RbInO$_{2}$ in R$\bar{3}$m was studied in r2SCAN meta-GGA, where its volume per atom equals 15.5 Å^3/atom.